DFT results

When Ba2PtPuO6 [C2/m] is calculated with r²SCAN+U, the distance between the nearest plutonium and oxygen atoms is 1.95 Å, the distance between the nearest platinum and oxygen atoms is 1.97 Å and the distance between the nearest barium and oxygen atoms is 2.67 Å.